First-principles data

HSE gives ordered ZnS0.5Te0.5 (space group R3m) (biaxial ε∥ = +1%, (10-10) plane) a theoretical band gap of 1.2 eV. Experimentally, unstrained ZnS0.5Te0.5 (alloy) has a band gap of 2.36 eV.